Calculated properties

crystal  symmetry  method  net magnetic moment μ [μ_B/atom]
orthorhombic AgZnBS₃  C222₁, orthorhombic  r2SCANh  0.0
orthorhombic tantalum chromium cobalt antimonide (Ta₂CrCo₃Sb₃)  Imm2, orthorhombic  PBE  0.4
tetragonal Co₂TeO₆  P4₂/mnm, tetragonal  r2SCAN+rVV10  0.0
ferroelectric rubidium dihydrogen phosphate  -  r2SCAN  0.0
orthorhombic potassium copper sulfide (KCu₅S₃)  Pmma, orthorhombic  r2SCAN+rVV10  0.0
Rb2CoPdF6  C2/m  r2SCAN+U  0.2
orthorhombic scandium cobalt arsenide (ScCoAs)  Pnma, orthorhombic  r2SCAN  0.3
PbIn2Se4  Cccm  r2SCAN+rVV10  0.0